Simulation summary

crystal; space group; system; functional; volume [Å³/atom]
Cu2HgSnS4; I-42m; +1% uniaxial strain along [110]; HISS; 21.4